formula; system; functional; remark; energy of the 0/-1 transition level relative to the valence-band edge of In0.5Ga0.5As [eV]
interstitial H near the interface of Al2O3 on As-terminated In0.5Ga0.5As(001); depth 1.6 Å in In0.5Ga0.5As from interface 2, bottom In0.5Ga0.5As(001) face (As-terminated) in contact with Al2O3, As coordination 1 at charge +1 and 1 at charge -1; HISS; "one site in one model; a metastable level in HSE06; not converged with the cell's size; the same calculation in HSE06 missed its lab check"; 0.64